First-principles data

m-hafnium dioxide, Cd-on-Hf substitution (Cd<sub>Hf</sub>), charge 0
functional: r2SCAN meta-GGA
4-atom average of the Hf net atomic charge (Bader) at 3.5 Å from the defect center: 2.65 e
2-atom average of the O net atomic charge (Bader) at 3.6 Å from the defect center: -1.29 e
q<sub>Bader</sub>(Hf) for one atom 3.9 Å from the defect center: 2.63 e
q<sub>Bader</sub>(O) for one atom 4.5 Å from the defect center: -0.74 e
q<sub>Bader</sub>(Hf) for one atom 5.4 Å from the defect center: 2.65 e